A top Mg atom (originally bonded to 3 O and 3 F) carrying 2 Cl (the surface has 2 F fewer) on fluorinated MgO(111), with 13.1 F per nm² (1.22 nm² cell) was studied in r2SCAN+rVV10 (remark: a state may be metastable), where its Bader atomic charge of Mg equals 1.74 e, its total Bader charge on the ligands equals -1.68 e, its outward relaxation of the Mg atom equals 0.05 Å, its shortest surface bond of the Mg atom equals 1.97 Å and its residual coordination number of the Mg atom to the surface equals 4.
The Mg_Sb defect in stibnite (antimony trisulfide) (Wyckoff position 4c, coordinated by 6 S at an average distance of 2.84 Å) was studied in r2SCAN+rVV10, where its Q_Bader(Mg), q = +1 equals 1.69 e and its Q_Bader(Mg), q = -1 equals 1.69 e.